Computed values

1. AlH(CH₃) adsorbate on the CoAl(110) slab with mixed Al–Co termination and a pre-existing adlayer of 6.6 CH₃ units per nm², 0.91 nm² cell: rev-vdW-DF2 (remark: the layer rearranges into a higher form than its reference, and a lower one may exist) shortest bond from adsorbate Al to surface Co 2.32 Å, shortest bond from adsorbate Al to surface Al 2.77 Å, shortest bond from adsorbate H to surface Co 1.53 Å, Al-C bond length within the adsorbate 1.96 Å, C-H bond length within the adsorbate 1.10 Å, Al-H bond length within the adsorbate 1.90 Å